Calculated properties

[r2SCAN+rVV10] CuCl(110), ligand transfer Cl* + Zn(C2H5)2 → C2H5* + ZnCl(C2H5), which hands C2H5 to a top Cu atom (originally bonded to 3 Cl), 1.60 nm² cell (remark: the saddle may be that of another motion; the whole slab distorted, so it may not be the real surface): transition-state Bader charge of the reacting Cu atom = 0.39 e, transition-state Bader charge of the reacting Cl atom = -0.61 e, transition-state Bader charge of the reacting Zn atom = 0.94 e, transition-state Bader charge of the reacting C atom = -0.23 e